Calculated properties

Ca2Ge3Pt [P6/mmm] | PBEsol + spin-orbit coupling | highest phonon energy ħω_max 34 meV
TaFeGe [Pnma] | DFT-r2SCAN (remark: without LO-TO splitting) | highest optical phonon frequency at Γ 319 cm^-1
Ca3GeSe4 [Pmm2], T = 300 K | r²SCAN+rVV10 | median mean free path of heat carriers 7.4 nm | thermal-conductivity-weighted median phonon group velocity 2.1 km s⁻¹ | median lifetime of heat-carrying phonons 3.7 ps
Li4Al3Ge3O12I [P-43n] | DFT-r2SCAN | static k value 5.4
Bi2GeS4 [R-3m], electrons in the conduction band | r²SCAN + spin-orbit coupling (remark: The undoped crystal's own electrons and holes change the coefficient by 10 μV/K or more up to 10¹⁸ per cm³ at 600 K and up to 10¹⁹ at 900 K, and the second set's often at heavier doping and lower temperature too. Those values hang on the gap, and on giving electrons and holes the same relaxation time. r2SCAN usually makes a gap too narrow. HSE06 gives these bands a gap of 0.73 eV) | largest ratio of power factor to scattering time at 900 K with a thermopower of at least 100 μV/K in magnitude 11 ×10¹⁰ W/(m K² s)
Ba3B2N4 (barium nitridoborate) [P212121] | DFT-r2SCAN | largest component of the Pockels tensor 0.83 pm/V | maximum n³r 6.72 pm/V | largest n³r divided by the dielectric constant along the field 0.43 pm/V
LaRbS2 [R-3m], mobile holes (h⁺) | r²SCAN + spin-orbit coupling | 300 K Seebeck coefficient when doped to 1e+18 carriers per cubic centimeter 620 uV/K | 300 K Seebeck coefficient when doped to 1e+19 carriers per cubic centimeter 425 uV/K | 300 K Seebeck coefficient when doped to 1e+20 carriers per cubic centimeter 257 uV/K | 300 K Seebeck coefficient when doped to 1e+21 carriers per cubic centimeter 145 uV/K
Ag2HgS4Si [I-42m] | HSE06 + spin-orbit coupling | intrinsic S_aa(900 K) -541 uV/K | thermopower S (undoped, c direction, 900 K) -801 uV/K
monazite-type lanthanum vanadate, mobile holes (h⁺) | HSE06 + spin-orbit coupling | 900 K Seebeck coefficient when doped to 1e+18 carriers per cubic centimeter 806 uV/K | 900 K Seebeck coefficient when doped to 1e+19 carriers per cubic centimeter 607 uV/K | 900 K Seebeck coefficient when doped to 1e+20 carriers per cubic centimeter 409 uV/K | 900 K Seebeck coefficient when doped to 1e+21 carriers per cubic centimeter 214 uV/K
TiGe [Cmcm] | DFT-r2SCAN | bulk resistivity at room temperature 39.0 uOhm cm [measured: TiGe (Pnma): resistivity = 152.2 μΩ cm (298 K)]
CuInO3SSr2 [P4/nmm] | r²SCAN + spin-orbit coupling (remark: The undoped crystal's own electrons and holes change the coefficient by 10 μV/K or more up to 10¹⁸ per cm³ at 900 K, and the second set's often at heavier doping and lower temperature too. Those values hang on the gap, and on giving electrons and holes the same relaxation time. r2SCAN usually makes a gap too narrow. HSE06 gives these bands a gap of 2.00 eV) | intrinsic carrier concentration at 600 K 6.1e+14 per cm³ | intrinsic carrier concentration at 900 K 5e+16 per cm³
B2BiFO4 [P32] | DFT-r2SCAN | percent expansion of the a axis for 1% volume expansion 0.40 | percentage change in lattice constant c for a volume change of 1% 0.19